[r2SCAN+D3(BJ)-ATM] (110)-oriented Ag2CaSr surface (P4/mmm), film thickness 5.3 Å: work function Φ = 2.56 eV
[GGA-PBEsol] MoV6, (100) surface slab, thickness ≈ 9 Å, indexed as {332} in the underlying cubic cell, Ti substituted for the outermost V: work function Φ = 3.50 eV
[EV93] (101)-oriented rutile iridium dioxide surface, film thickness 12.9 Å: work function Φ = 4.65 eV
[HSE] Mn3B2 (P4/mbm), (101) surface, 7.7 Å film (remark: doubtful): work function Φ = 4.11 eV
[LDA] VIr2 (I41/amd), (101) surface, 3.7 Å film: work function Φ = 4.65 eV
[v2-sregTM] HfSc5N4, (100) surface slab, approximately 13 Å thick, indexed in the unit cell of the ordered structure: work function Φ = 2.76 eV
[vdW-DF3-opt1] (110)-oriented AuV8 surface (I4/mmm), film thickness 18.8 Å: work function Φ = 4.81 eV
[r2SCAN+D3(BJ)-ATM+SOC] (110)-oriented AlAgPdHf surface (F-43m), film thickness 6.8 Å: work function Φ = 4.28 eV
[GGA-PBEsol] Ru2Si, (010) surface slab, approximately 8 Å thick: work function Φ = 4.87 eV
[r2SCAN+SOC] (010)-oriented Pd3Pt4 surface (Immm), film thickness 9.8 Å: work function Φ = 5.43 eV
[HSE] Hf5NbIn2 (I4/mmm), (100) surface, 4.3 Å film: work function Φ = 4.04 eV
[vdW-DF3-opt1] (010)-oriented NbScP surface (Pnma), film thickness 7.1 Å: work function Φ = 3.81 eV
[HSE] (0001)-oriented 9R metallic lithium surface (R-3m), film thickness 14.9 Å: work function Φ = 3.22 eV; vs expt.: Li (phase not stated): work function = 2.9 eV (polycrystal, flagged as not well substantiated, field emission)
[GGA-PBEsol] W2S3Te, substitutional Ta on the W site (Ta_W) (next to 5 S and 1 Te) in a sheet, 1 in every 12 substituted (remark: doubtful: the cell isn't fully relaxed): work function Φ = 5.78 eV
[GGA-PBEsol] (101)-oriented AlGaCu surface (P4/nmm), film thickness 9.9 Å: work function Φ = 4.26 eV
[HSE] (110)-oriented GaPt4Sc5 surface (P4/mmm), film thickness 9.3 Å: work function Φ = 3.82 eV
[HSE] (110)-oriented Cr5V3 surface (P4/mmm), film thickness 6.1 Å: work function Φ = 4.87 eV
[r²SCAN] (100)-oriented V5Si surface (Cmmm), film thickness 8.1 Å: work function Φ = 4.87 eV
[HISS] (11-20)-oriented NbZr3N4 surface (R-3m), film thickness 4.8 Å: work function Φ = 3.04 eV
[GGA-PBEsol] (100)-oriented Rh2Mo surface (Pnma), film thickness 4.7 Å: work function Φ = 4.86 eV
[rVV10] V2TiSe6 (C2/m), two-dimensional (2D) nanosheet, 1-layer: work function Φ = 5.34 eV
[r2SCAN+D4] Ag2BrCl3 (Pm), two-dimensional (2D) nanosheet, 3-layer slab (remark: doubtful): work function Φ = 7.02 eV
[MS-PBEl] (10-11)-oriented Mo6V surface (R-3m), film thickness 11.2 Å: work function Φ = 3.80 eV
[HSEsol] Pd2Se3 (Pbcn), (010) surface, 13.0 Å film: work function Φ = 5.71 eV
[r²SCAN] lautite (CuAsS) (Pnma), (110)-oriented surface, film thickness 3.6 Å: work function Φ = 5.18 eV
[r²SCAN] (0001)-oriented CoMgO3 surface (R-3), film thickness 9.0 Å: work function Φ = 7.30 eV
[r²SCAN] Sc5SbSe5, (100) surface slab, approximately 12 Å thick, indexed in the unit cell of the ordered structure: work function Φ = 3.78 eV
[r²SCAN] (110)-oriented NiRhMo2 surface (Pmmm), film thickness 4.4 Å: work function Φ = 4.83 eV
[MVS] (10-11)-oriented Rh6Ta7 surface (R-3m), film thickness 8.8 Å: work function Φ = 4.23 eV
[GGA-PBEsol] CaLa2Te3, (10-10) film, about 12 Å thick ({211} on the underlying cubic axes), with Ce for the outermost La: work function Φ = 3.34 eV
[LDA] (110)-oriented GaZr2Y surface (Cmcm), film thickness 12.5 Å: work function Φ = 3.39 eV
[r2SCAN+D3(BJ)] (010)-oriented Cu2La2O5 surface (Pbam), film thickness 15.6 Å: work function Φ = 4.05 eV